{"compound": "V3Ti3Sb2", "space_group": "R32", "method": "DFT-PBE", "density [g/cm³]": 6.85, "energy above competing phases [meV/atom]": 57, "cohesive energy [eV/atom]": 4.93, "states at Fermi level [per eV per atom]": 1.62}
{"compound": "Ni4CuO8", "space_group": "C2/m", "method": "r2SCAN+U", "density [g/cm³]": 5.36, "energy above competing phases [meV/atom]": 82, "states at Fermi level [per eV per atom]": 0.26}